Computed values

According to optB88-vdW//rev-vdW-DF2, CH$_2$C(ads) → CHC(ads) + H(ads) on TiSi(210) (Si termination, b < c < a setting) (remark: the same calculation in rev-vdW-DF2 missed its lab check) has an activation barrier from the adsorbed reactant of 1.11 eV.
At the CCSD(T)//ωB97X-D3(BJ) level, the electron-induced dipolar dissociation of gaseous SnHCl into Cl⁻ and SnH⁺ (remark: not checked against measurements) shows a thermochemical threshold energy at 0 K of 7.59 eV.
According to PBE0-D3(BJ)//ωB97X-D3(BJ), gaseous Zr(iPr)(OMe)3 (name: isopropyltrimethoxozirconium) (remark: not checked against measurements) has a vertical ionization energy of 7.74 eV and an adiabatic ionization energy of 6.97 eV.
At the ωB97M-V//r²SCAN+rVV10 level, the reaction Si-H* + SiMe3(NMe2) → Si-NMe2* + SiHMe3 (ligand's swap with surface hydrogen) on Si(100)-(2×1), with one H on each dimer atom (1.18 nm² cell) (remark: not checked against measurements) shows an adsorption energy before reaction (negative if bound) of -0.52 eV, a reaction energy (from the separated reactants to the separated products) of -0.05 eV, a reaction energy (from the separated reactants to the adsorbed products, before desorption) of -0.42 eV and a desorption energy of the gaseous product of 0.36 eV.
At the ωB97M-V//ωB97X-D3(BJ) level, the unimolecular decomposition of the free IrOBr cation to O + IrBr⁺ (remark: not checked against measurements; unsure, as CCSD(T) disagrees) shows a dissociation energy at 0 K of 3.89 eV.
According to r²SCAN on HSE06 geometries, Au on Ga's site in InGaZnO4 (P2/m) (Ga and Zn ordered in rows, charge +1, spin 1/2, about Cs symmetry, nucleus: Zn with 4 O at 1.95 to 2.00 Å, 2.0 Å from the atom with the most spin, mean of 2 alike) has a net spin on the atom (in its Voronoi cell) of 0.016 electrons.
According to r²SCAN-D4//ωB97X-D3(BJ), the electron-attachment-induced cleavage of vapor-phase BHI$_2$ into neutral BHI and the atomic iodine anion (remark: not checked against measurements) has a thermochemical threshold energy at 0 K of 0.42 eV.
According to RPBE//rev-vdW-DF2, MoO$_2$(NH$_2$)* → MoO(NH$_2$)* + O* on the Mo/N-terminated β-Mo$_2$N(001) surface has an activation barrier from the adsorbed reactant of 1.04 eV.
At the r²SCAN+rVV10 level, a surface Mo atom (bonded to O and 10 Mo, and to I of the adsorbate; 1.1 Å below the adsorbate-free surface's top heavy atom; one of 4 alike) beside reacted SiH2I2 (split into SiH2 (on O) and 2 × I (on Mo)) on Mo(110), with half a layer of O in threefold hollows (2×1) (coverage 0.89 per nm²) (remark: other products may be lower) shows a bond length Mo-O of 2.07 Å, a shortest bond length Mo-Mo of 2.59 Å, a longest bond length Mo-Mo of 3.25 Å and a bond length Mo-I (to the adsorbate) of 2.97 Å.
At the r²SCAN + harmonic transition-state theory level, H migration by the interstitial mechanism in Ti2CN (I41/amd) (no tunneling, in the fastest direction, along [001], under 1 bar of H2, as if the solution stayed dilute and no compound formed) (remark: not checked against measurements) shows a log10 of the permeability in atoms/(m s) (100 °C) of -10.7, a log10 of the permeability in atoms/(m s) (400 °C) of 2.7 and a log10 of the permeability in atoms/(m s) (800 °C) of 8.9.
According to LAK on r²SCAN geometries, an O atom (neighbours In at 2.07 Å (which has 5 O), In at 2.09 Å (5 O), In at 2.24 Å (5 O); 3.09 Å from the defect) at an O vacancy holding two H (charge +1; as H2; the missing O was bonded to 2 In, 1 Ga and 1 Zn; nearest metals Zn at 2.3 Å, In at 2.3 Å, In at 2.5 Å, Ga at 2.5 Å and In at 3.3 Å) in amorphous In-Ga-Zn oxide (In:Ga:Zn = 1:2:1) (remark: not checked against measurements; a learned potential made the glass; this form is never the stable one in HSE06) has an isotropic ¹⁷O hyperfine coupling of -21.8 MHz, a principal ¹⁷O hyperfine value (smallest in size) of -14.3 MHz, a principal ¹⁷O hyperfine value (middle in size) of -14.5 MHz and a principal ¹⁷O hyperfine value (largest in size) of -36.4 MHz.
At the DFT-r2SCAN level, wurtzite-structure AlN containing 8.33 at.% magnesium and 8.33 at.% hafnium relative to total cations ((0001) film at -3% biaxial strain, one quasi-random Al40Mg4Hf4N48 cell, single domain) (remark: not checked against measurements) shows an elastic constant C11 of 403 GPa, an elastic constant C12 of 177 GPa, an elastic constant C13 of 120 GPa, an elastic constant C33 of 385 GPa and an elastic constant C44 of 93 GPa.